First-principles data

At the HISS level, trigonal Ti3SbO2 (P-3m1) shows a theoretical energy gap of 0.00 eV.
At the PBEsol level, monoclinic La6In3PSe2 (C2/m) shows a heat of formation of -1.11 eV atom⁻¹.
At the LDA level, monoclinic CsTlIn2Cl4 (P2/m) (remark: doubtful: it includes the strain energy of another functional's geometry) shows a heat of formation of -1.18 eV atom⁻¹.
According to HSE03, orthorhombic BaVS3 (barium vanadium sulfide) (Cmc2_1) has a maximum site-projected spin moment of 1.165 μB.